| Compound | Symmetry | Functional | Result |
|---|---|---|---|
| Hf5TiN5 | C2/m | DFT-r2SCAN | ρλ product along the least favorable axis 21.5 ×10⁻¹⁶ Ω m² |
| TlZnVF<sub>6</sub> (thallium zinc vanadium fluoride) | Imma | r²SCAN+U | ⟨V<sub>Bader</sub>⟩(Tl) 34.8 Å^3; ⟨V<sub>Bader</sub>⟩(Zn) 8.4 Å^3; ⟨V<sub>Bader</sub>⟩(V) 7.7 Å^3; ⟨V<sub>Bader</sub>⟩(F) 14.6 Å^3 |
| Ba2GaSi | Amm2 | DFT-r2SCAN | bulk modulus B<sub>0</sub> 28 GPa |
| BaCaCu<sub>2</sub>Zn<sub>2</sub> intermetallic | P-3m1 | DFT-r2SCAN | bulk modulus B<sub>0</sub> 42 GPa |